Simulation summary

| compound | case | functional | remark | result |
|---|---|---|---|---|
| amorphous MoO3, OH coverage 4.1 nm⁻² (native MoOx model) | reaction O-H* + Hf(NMe2)4 → O-Hf(NMe2)3* + HNMe2 (Hf(NMe2)4 = tetrakis(dimethylamido)hafnium) at a full inhibitor layer of ethanol (bound by EtOH + OH* → C2H5O* + H2O; 3.4 per nm²), 1.46 nm² cell, gas at 10 Pa | transition-state theory on HSE06-D3(BJ)//r2SCAN+rVV10 | not checked against measurements; a structure isn't fully relaxed; from a constrained structure, not a true saddle; its electronic state is in doubt; may be too low, as electrons probably enter the slab's coarsely sampled conduction band; one patch of a glass that a learned potential made; with estimated vibrations | log10(net TOF / s⁻¹) at 150 °C, without competing reactions 2.8; log10(net TOF / s⁻¹) at 250 °C, without competing reactions 3.5; log10(net TOF / s⁻¹) at 350 °C, without competing reactions 2.6 |
| indium zinc oxide (amorphous, 1 In per 5 Zn) | O atom (bonded to 4 Zn at 1.94 to 2.36 Å), defect-free, quenched sample 1 | HSE06 on r2SCAN geometries | such values missed their lab check; a learned potential made the glass | ¹⁷O quadrupolar coupling constant C_Q -2.47 MHz |
| Pca2₁ HfO2 with 6.25% Ti on the cation sites | clamped to the polar phase's (111) plane at +1% biaxial strain, in its own lowest orientation, one quasi-random Hf30Ti2O64 cell | r2SCAN+rVV10 | - | average effective coordination number of Ti 5.7; mean bond length at Ti sites 2.006 Å; average effective coordination number of Hf 6.7; mean bond length at Hf sites 2.133 Å; average effective coordination number of O 3.4; mean bond length at O sites 2.123 Å |
| the gas-phase dissociation ZnCl2(OH2) → ZnCl(OH2) + Cl | - | ωB97M-V//ωB97X-D3(BJ) | not checked against measurements | 0 K bond dissociation energy 4.58 eV |
| amorphous InGaZnO4 (cooled at 270 K/ps) | In atom (with a share of the trapped electrons; neighbours O at 2.10, 2.19, 2.19 and 2.20 Å; nearest metal In at 2.80 Å; 3.04 Å from the defect) at interstitial H (charge -1; as a hydroxyl; nearest metals Zn at 2.5 Å, In at 2.7 Å, Ga at 2.9 Å, In at 3.0 Å and In at 3.0 Å) | HSE06 ΔSCF on r2SCAN geometries | not checked against measurements; a learned potential made the glass; it may ionize in a larger cell; metals trap two of the electrons, and in HSE06 such forms are almost never as stable as charge +1; without the cell's charged background, about 0.2 eV higher per unit of positive charge | In 3d BE shift vs. mean In BE of the defect-free film -0.85 eV |
| alpha-Ge | complex formed by a substitutional P impurity and a substitutional C impurity, at the measured lattice, charge -1, atom: P with 3 Ge at 2.36 to 2.37 Å, part of the defect | r2SCAN | - | net Bader charge on P in the ground state -0.51 e |
| aqueous [Hg(NH3)4]²⁺ | tetrahedral, singlet | B3LYP-D4/C-PCM with no outer waters | - | maximum harmonic frequency ω_max 3577 cm-1 |
| amorphous SiO2 surface at a coverage of 4.1 OH per nm² | C atom (in a molecule with no bond to the surface; bonded to 2 H, O and C; one of 4 alike) of intact adsorbed Si(OEt)4, coverage 0.69 per nm² | HSE06 ΔSCF on r2SCAN+rVV10 geometries | its lab check passed, but had no case like this; one small patch, and a learned potential made the glass; the surface is metastable, as it has a lower form | C 1s binding energy (referenced to the vacuum level of the adsorbate-free surface, calibrated to one measured line) 292.26 eV |
| gaseous B(OH2) | name: aquaboron | ωB97M-V//ωB97X-D3(BJ) | not checked against measurements; the neutral has a lower form | vertical ionisation energy (VIE) 6.35 eV; adiabatic ionization potential 6.10 eV; AEA (anion consists of loosely bound fragments) 5.76 eV |
| gas-phase dissociative electron attachment e⁻ + SiMeEt → SiEt⁻ + CH3 | - | ωB97M-V//ωB97X-D3(BJ) | not checked against measurements | thermodynamic threshold (T = 0 K) 2.47 eV |
| Si3H8 adsorbed on the Si-terminated NiSi2(111) surface | - | detailed balance with unit sticking on optB88-vdW//rev-vdW-DF2 | the same calculation in rev-vdW-DF2 missed its lab check on binding energies | desorption rate constant at 200 °C, log10(k/s⁻¹) 10.3; desorption rate constant at 300 °C, log10(k/s⁻¹) 11.3; desorption rate constant at 400 °C, log10(k/s⁻¹) 12.0 |
| wurtzite GaN with Lu on 41.7% of the cation sites | stress-free, one quasi-random Ga28Lu20N48 cell | LDA | not checked against measurements | electromechanical coupling coefficient k_t² 13.3 % |